Simulation summary

## clean InN(0001)-2×2 with In adatoms, reaction Ga(C2H5)3(g) → Ga(C2H5)2* + C2H5* (dissociative adsorption; Ga(C2H5)2 goes to the In adatom and C2H5 to the In rest atom) at an adatom and the nearest rest atom (bare In and bare In), 1.30 nm² cell
rev-vdW-DF2//r2SCAN+rVV10 results
remark: r2SCAN+rVV10 missed its lab check on barriers; a barrierless path may exist; a lower path may exist; its electronic state is in doubt
transition-state energy (relative to the separated reactants): -0.86 eV

## α-cristobalite SiO2(101) surface with a single-silanol density of 4.9 nm⁻², reaction O-H* + Co(acac)2 → O-Co(acac)* + Hacac (first ligand exchange), 1.63 nm² cell
HSE06-D3(BJ)//r2SCAN+rVV10 results
remark: r2SCAN+rVV10 missed its lab check on barriers; a structure isn't fully relaxed
transition-state energy (relative to the separated reactants): -0.97 eV

## amorphous GeS2, reaction Ge-S + HCl → Ge-Cl + H-S of one molecule with one Ge-S bond, at one 2.21 Å bond picked as typical, with the attacked Ge bonded to 4 S, and the leaving S to 2 Ge at an angle of 98° to the bond
r2SCAN on r2SCAN+rVV10 geometries results
remark: barely checked against measurements; a learned potential made the glass; probably about 0.2 eV too low, to judge by coupled cluster on molecules; leaves out any barrier to the bond's final parting
transition-state energy (relative to the free gas and the empty glass): 1.39 eV
activation barrier (from the molecule's lowest state beside the bond): 0.90 eV

## amorphous hydrogenated silicon carbide (a-SiC:H) containing 42 at.% hydrogen (Si40C44H60 model), reaction Si-CH3 + H2S → Si-SH + CH4 of one molecule with one Si-CH3 bond, at one 1.87 Å bond picked for a low transition state, with the attacked Si bonded to 1 H and 3 C, and the leaving C to 3 H and 1 Si at angles of 107°, 112° and 114° to the bond
PBE0-D3(BJ) on r2SCAN+rVV10 geometries results
remark: barely checked against measurements; the glass is a bond-switching model; probably about 0.2 eV too low, to judge by coupled cluster on molecules
transition-state energy (relative to the free gas and the empty glass): 1.83 eV
activation barrier (from the molecule's lowest state beside the bond): 1.98 eV

## amorphous SiO2 with one OH group to six Si (modelled as Si36O75H6), reaction Si-O + HBr → Si-Br + H-O of one molecule with one Si-O bond, lowest found in a search over such bonds
r2SCAN+rVV10 results
remark: barely checked against measurements; the glass is a bond-switching model; probably about 0.2 eV too low, to judge by coupled cluster on molecules; a higher saddle may lie on the way
transition-state energy (relative to the free gas and the empty glass): 0.63 eV